Formula & System & Functional & Remark & Result \\
\hline
α-quartz SiO2(0001) with 9.7 geminal silanols per nm² & etch step (*O)SiF3 + HCl(g) + NH3(g) → *OH + NH3(g) + SiClF3(g) (HCl breaking the last Si-O back bond, with NH3 as the proton's relay; once the site has reacted with 1 HF), 1.44 nm² cell & HSE06-D3(BJ)//r²SCAN+rVV10 with a CCSD(T) cluster correction & r2SCAN+rVV10 missed its lab check on barriers; a barrierless path may exist; a higher saddle may lie on the way; the saddle covers only a later part of the step & TS energy relative to isolated reactants 0.52 eV \\
hydrogenated amorphous silicon, with 10% H (modelled as H12Si108) & reaction Si-Si + CH3OH → Si-OCH3 + H-Si of one molecule with one Si-Si bond, at one 2.38 Å bond picked as typical, with the attacked Si bonded to 4 Si, and the leaving Si to 4 Si at angles of 96°, 110° and 131° to the bond & r²SCAN+rVV10 & barely checked against measurements; a learned potential made the glass; other bonds change too; some cells of the glass have a lower form; probably about 0.2 eV too low, to judge by coupled cluster on molecules; the highest of 2 saddles & TS energy (relative to the isolated molecule and bare glass) 2.84 eV \\